DFT results

1. tetragonal AgCu intermetallic in No. 99, Li_Ag defect (site 2 of 5), site fraction 1/20: r2SCAN DOS within ~0.4 eV of EF 0.274 states/eV per atom